With r2SCAN+rVV10, we obtain for single Sc atom on free-standing monolayer 1H-WS2 with a V_WS3 vacancy complex (one W and three neighbouring S, cut from the upper face) (at the transition state for passing through) a sheet deformation energy of 1.91 eV.
With r2SCAN+rVV10, we obtain for one Sc atom on free-standing monolayer 1H-MoTe2 with O in place of one Te of the upper face (at the transition state for passing through) (remark: the highest hop lies on one face, not in the crossing) a sheet deformation energy of 2.91 eV.
Calculations on one N atom on suspended single-layer 1H-MoS2 with one upper-face S replaced by O (at the transition state for passing through) with r2SCAN+rVV10 yield a deformation energy E_def of the sheet of 2.28 eV and a magnetic moment from the integrated net spin density of 1 Bohr magnetons.